First-principles data

When an isolated pair of neutral Nb and Pd atoms (lowest electronic state found, relative to the separate atoms) is calculated with scalar-relativistic LDA (remark: not checked against measurements), the pair potential V(r) at r = 0.3 Å is 11073.9 eV, the pair potential V(r) at r = 0.35 Å is 7588.2 eV, the pair potential V(r) at r = 0.4 Å is 5287.3 eV, the pair potential V(r) at r = 0.45 Å is 3724.6 eV, the pair potential V(r) at r = 0.5 Å is 2711.8 eV and the pair potential V(r) at r = 0.6 Å is 1544.3 eV.